Computed values

Calculations on a (013)-oriented GaInTlI3 surface (space group P2_1/m, monoclinic) with r²SCAN+rVV10 yield an ionization energy of 5.32 eV.

With r2SCAN meta-GGA, we obtain for a (11-20)-oriented InMg3AsSe3 surface (space group R3m, rhombohedral) an ionization energy of 5.53 eV.

With r2SCAN meta-GGA, we obtain for a (001)-oriented HgCu2SiS4 surface (space group I-42m, tetragonal) an ionization energy of 5.08 eV.

Calculations on the (110) surface of Zn4Be3Si3O13 (space group P-43n) with r2SCAN meta-GGA yield an ionization energy of 7.15 eV.